Simulation summary

A sheet of WMoTeS3 was studied in optB88-vdW, where its mixing energy relative to isostructural WMoTe4 and WMoS4 sheets equals -33.23 meV atom⁻¹.